MnPdPt₃Zn₃ (space group Pmmm); LDA; DOS within ~0.4 eV of EF 0.282 states/eV per atom; spin polarization near EF -8.58 %; largest atomic spin magnetic moment 3.740 Bohr magnetons
Ta3Nb4N7 (space group Amm2), O substituting for N (site 1 of 7), 14.3% O; r2SCAN+SOC; DOS within ~0.4 eV of EF 0.192 states/eV per atom
rhombohedral perovskite lanthanum cobaltite, neutral Liᵢ defect, 40-atom cell; r2SCAN; maximum host-atom displacement 0.485 Å
Cs₃MnO₃ (space group P1), Sr_Cs defect (5-fold site), 1 in 12; HSE06; calculated largest energy gap near the Fermi level 1.928 eV; calculated E_gap (HOMO-LUMO) 0.630 eV; total spin magnetic moment of the cell 1 Bohr magnetons; largest atomic spin magnetic moment 3.350 Bohr magnetons
Ag₉In₂Zn (space group P4/mmm), neutral In_Ag defect (site 3 of 4), 24-atom cell, from the pure elements; r2SCAN+D3(BJ)+SOC (remark: doubtful: it includes the strain energy of another functional's geometry); defect formation energy 0.2 eV
SrBiBS4 (space group C2/m), (001) surface, 14.6 Å film; HSE12; calculated E_gap 3.0 eV
ScZr2Zn5 (space group I4/mmm); BEEF-vdW (remark: doubtful: it includes the strain energy of another functional's geometry); E_f -0.3 eV per atom
CuIn2AsTe2 (space group I-4m2), (100) surface, 8.7 Å film; HSE06; calculated E_gap 0.8 eV
(110)-oriented PSr₂ surface (space group Fd3̄m), 11.0 Å film; MS-B86bl; calculated E_gap 0.0 eV
Al₃Pt₂ (space group P3̄m1), Ru_Pt defect, 1 in 18; HSE06; substitution energy 1.3 eV
(110)-oriented AuPt₅ surface (space group P4/mmm), 7.9 Å film; r2SCAN; DOS within ~0.2 eV of EF 1.364 states/eV per atom
Ta2WVS8 (space group Pmm2), Cl substituting for S (next to 1 Ta and 2 V), 1 in 16; r2SCAN+D3(BJ); lattice constant a 3.257 Å; lattice parameter b 12.24 Å; lattice constant c 5.638 Å; average distance from the impurity site to the 3 nearest atoms 2.493 Å; relative change in volume per atom -0.032 %
(110)-oriented MoNbTiZn surface (space group P4mm), 6.9 Å film; BEEF-vdW; vacuum work function 4.7 eV
In4SiGeS10 (space group P1); r2SCAN (remark: doubtful); directionally averaged hole effective mass (harmonic mean) 0.953 m_0
Ga₄IrRu₂Sr (space group R3̄m), neutral Srᵢ defect, 32-atom cell, from the pure elements; PBEsol; defect formation energy 3.4 eV
(110)-oriented HgTl surface (space group Pm3̄m), 5.3 Å film; HSE06; vacuum work function 3.8 eV